Calculated properties

Q: What does SevenNet-l3i5 (machine-learned potential) give for the (001) surface of TiO2 (titanium(IV) oxide) (Pnma, No. 62) (4.5-Å-thick slab)?
A: The specific surface energy is 0.77 J/m².
In the lab, TiO2 (rutile, P42/mnm) shows a mean surface energy of 2.2 J/m² (anhydrous surface).

Q: What does PBE give for a BiSnCuAu(11-20) slab (P3m1, No. 156) (4.4-Å-thick slab)?
A: The specific surface energy is 0.45 J/m².

Task: estimate the RPBE result for the (101) surface of CuO (copper monoxide) (P42/mmc, No. 131) (10.3-Å-thick slab).
Answer: specific surface energy 0.65 J/m²

Task: estimate the r2SCAN result for the (10-10) surface of Hf3CN2 (P6322) (14.2 Å film) (remark: doubtful: it includes the strain energy of another functional's geometry).
Answer: specific surface energy 3.27 J/m²

Q: What does LDA give for a B1 sodium bromide(110) slab (10.5-Å-thick slab)?
A: The specific surface energy is 0.37 J/m².
Experimentally, NaBr (Fm-3m) has a surface energy of 0.178 J/m² ((001) face, extrapolated to 0 K, cleavage or contact angle).

Task: estimate the PET-OMAD-S (machine-learned potential) result for an Ir2LaAs2(110) slab (P4/nmm, No. 129) (4.3-Å-thick slab).
Answer: specific surface energy 0.95 J/m²

Task: estimate the r2SCAN result for the (100) surface of NaFeAs (sodium iron arsenide) (P4/nmm, No. 129) (3.9-Å-thick slab) (remark: doubtful: it includes the strain energy of another functional's geometry).
Answer: specific surface energy 1.05 J/m²

Q: What does PBEsol give for the (100) surface of PaSb2 (protactinium diantimonide) (P4/nmm, No. 129) (6.4-Å-thick slab)?
A: The specific surface energy is 1.24 J/m².

Task: estimate the Tersoff (force field) result for the (110) surface of ZnO (F-43m) (6.4 Å film).
Answer: specific surface energy 0.65 J/m²

Q: What does PBEsol give for the (10-10) surface of wurtzite InP (P63mc) (3.6 Å film)?
A: The specific surface energy is 0.50 J/m².
Experimentally, InP (F-43m) has a surface energy of 0.86 J/m² ((110) face, fracture surface energy).

Task: estimate the LAK result for an α-plumbous fluoride(010) slab (Pnma, No. 62) (3.9-Å-thick slab) (remark: doubtful: it includes the strain energy of another functional's geometry).
Answer: specific surface energy 0.33 J/m²

Task: estimate the PBE result for the (010) surface of HfW2TiO8 (Cmmm) (6.9 Å film) (remark: doubtful: it includes the strain energy of another functional's geometry).
Answer: specific surface energy 0.82 J/m²